DFT results

## LiNbO3-type zinc metagermanate, boron dopant on a germanium site, 1 of 8 replaced
DFT-HSE06 results
remark: doubtful: it includes the strain energy of another functional's geometry
substitutional energy: 1.59 eV